Computed values

Crystal  Symmetry  Method  Remark  Calculated bandgap [eV]  measured
C8H16FeN4Na2O4S2  P2_1/c  HSE06  -  5.22  -
RbCrP2Se6S  C2  HSE06  -  2.44  -
Fr2CeCuCl6  Fm-3m  r2SCAN+U  -  1.56  -
Ba2Mg2MnF10  C2/m  r2SCAN+U  -  4.65  -
K3Nd2YSe6  C2/m  HSE06  4f levels left out  2.67  -
CsAg2AsO4  I-42m  HSE06  -  2.42  -
Ni5GeAs2  Immm  HSE06  -  0.00  -
C14H14N2  P-1  HSE06  -  3.73  -
CuIn2SbO6  R3  HSE06  -  0.54  -
dicobalt trioxide  Pbcn  HSE06  -  3.60  Co2O3 (phase not stated): band gap = 1.8 eV (approximate value)
La2FeRhGe4  Amm2  r²SCAN  -  0.00  -
MoTeSe  P-3m1  HSE06  -  0.93  -
Y3BiTe  Pnma  r2SCAN+rVV10  -  0.00  -
Na4Ra3P4  Immm  HSE06  -  0.97  -
CaAg2PdF6  C2/m  HSE06  -  3.37  -
RbPd2Se3  P-3m1  HSE06  -  1.31  -